Computed values

With transition-state theory on optB88-vdW//r²SCAN+rVV10, we obtain for WCl5 adsorbed on a full inhibitor layer of bis(dimethylamino)dimethylsilane (bound by SiMe2(NMe2)2 → SiC4H12N* + C2H6N*; 1.3 per nm²) on bare (110) face of tungsten (1.48 nm² surface unit cell, gas-phase pressure of 10 Pa) (remark: not checked against measurements; it binds more strongly between the inhibitors; the adsorbed precursor is ionized, so this holds only at about one per cell; with estimated vibrations) a lg θeq for molecular adsorption at 400 °C, with no reactions considered of -3.6.